Simulation summary

formula; symmetry; case; method; energy to create a vacancy of the most electronegative constituent [eV]; ΔM_tot per vacancy [μ_B]
Pb2TlKS3; No. 6; neutral missing S atom (v_S); r2SCAN+rVV10; 1.62; 0.00